Calculated properties

According to optB88-vdW, the (001) facet of Ca₂CuO₃ (Immm) (12.0 Å film) (remark: doubtful) has a density of states within about 0.2 eV of the Fermi energy of 0.117 states/eV per atom. At the DFT (PBEsol) level, rutile VO₂ shows a density of states within about 0.2 eV of the Fermi energy of 0.504 states/eV per atom, a near-E_F spin polarization of 83.22 % and a largest atomic spin magnetic moment of 0.801 μB. At the DFT-LDA level, ordered PtS₀.₅Se₀.₅Te (P3m1) shows a density of states within about 0.2 eV of the Fermi energy of 0.337 states/eV per atom. According to DFT (PBE), the (112̄0) facet of ordered Ta₀.₅Nb₀.₅N (P6̄m2) (7.4 Å film) has a density of states within about 0.2 eV of the Fermi energy of 0.536 states/eV per atom. According to DFT (PBE), the (112̄0) facet of PtCu₂ (P3̄m1) (4.0 Å film) has a density of states within about 0.2 eV of the Fermi energy of 0.842 states/eV per atom. According to DFT (PBEsol), the (100) facet of ScBSe₃ (I4̄m2) (7.2 Å film) has a density of states within about 0.2 eV of the Fermi energy of 0.144 states/eV per atom. At the DFT-LDA level, a 2D sheet of ordered W₀.₅Mo₀.₅Te₂ (Pm) (1 layer) shows a density of states within about 0.2 eV of the Fermi energy of 0.202 states/eV per atom. According to DFT (PBEsol), the (010) facet of HfTaSi (Ima2) (9.5 Å film) has a density of states within about 0.2 eV of the Fermi energy of 0.862 states/eV per atom. According to DFT-LDA, the (101) facet of Ni₂B (I4/mcm) (4.9 Å film) (remark: doubtful) has a density of states within about 0.2 eV of the Fermi energy of 0.562 states/eV per atom. At the DFT (PBE) level, a (110) slab of FeAl (about 8 Å thick, with Rh for the outermost Al) shows a density of states within about 0.2 eV of the Fermi energy of 1.067 states/eV per atom, a near-E_F spin polarization of -46.81 % and a largest atomic spin magnetic moment of 2.963 μB. According to LDA (VWN), hcp Pb (P63/mmc) has a density of states within about 0.2 eV of the Fermi energy of 0.548 states/eV per atom. At the DFT (PBE) level, the (112̄0) facet of TiNiSi₄ (R3̄m) (5.5 Å film) shows a density of states within about 0.2 eV of the Fermi energy of 0.591 states/eV per atom. According to DFT (PBE), CrNiTe₂ (Imm2) has a density of states within about 0.2 eV of the Fermi energy of 0.783 states/eV per atom, a near-E_F spin polarization of 10.27 % and a largest atomic spin magnetic moment of 3.089 μB. According to DFT-LDA, a (110) film of MgPd (about 9 Å thick, with Ca for the outermost Mg) (remark: doubtful) has a density of states within about 0.2 eV of the Fermi energy of 0.399 states/eV per atom. According to DFT (PBE), the (110) facet of full-Heusler Ni₂MnSn (8.6 Å film) has a density of states within about 0.2 eV of the Fermi energy of 0.653 states/eV per atom, a near-E_F spin polarization of -29.48 % and a largest atomic spin magnetic moment of 3.747 μB. At the DFT (PBEsol) level, the (101) facet of Zr₂Ni (I4/mcm) (10.0 Å film) shows a density of states within about 0.2 eV of the Fermi energy of 1.147 states/eV per atom.